Simulation summary

Compound & Symmetry & System & Theory & Calculated bandgap [eV] & experiment \\
\hline
PtNi2GeSi2 & Pmm2 & pressure: 8 GPa & DFT-PBE & 0.00 & - \\
cuprous sulfide & R-3m & - & GW (G0W0@PBE) & 0.58 & Cu2S (P21/c): band gap = 1.2 eV (indirect) \\
TiSnS4 & P-3m1 & - & DFT-HSE06 & 1.05 & - \\
Fe6CoPd5 & P4/mmm & - & DFT-PBE & 0.00 & - \\
TiSiP2I2 & Pm & pressure: 1 GPa & DFT-r2SCAN & 0.00 & - \\
InGaPAs & P3m1 & +2% biaxial strain in the (0001) plane & r2SCAN+D3(BJ) & 0.42 & - \\
Heusler TiNi2Ga & - & lattice fixed to that of TiNi2Al & DFT-r2SCAN & 0.00 & - \\
InBN2 & R3m & pressure: 8 GPa & DFT-r2SCAN & 1.23 & - \\